DFT results

- amorphous Al2O3 with 7.2 OH per nm², reaction [C3H7O]* + MoCl5 → Cl* + [C3H7O]MoCl4 at a full inhibitor layer of isopropanol (bound by iPrOH + OH* → C3H7O* + H2O; 3.6 per nm²), 1.11 nm² cell: HSE06-D3(BJ)//r2SCAN+rVV10 (remark: not checked against measurements; one patch of a glass that a learned potential made; the slab has a lower form) overall energy change of reaction from isolated reactants to isolated products -0.28 eV